Simulation summary

Cu2Ga2TeS3 [C2], (001) surface by r²SCAN => specific surface energy 0.47 J m⁻²
ScWN3 [No. 161] by an optimally tuned hybrid with spin-orbit coupling => calculated electronic band gap 2.09 eV
SnGe2Si (001) [No. 122] by r2SCAN+rVV10 (remark: may be polar) => specific surface energy 1.12 J m⁻²
HfTiO4 [P21212] by r²SCAN => shear modulus G 90 GPa, Young's modulus 238 GPa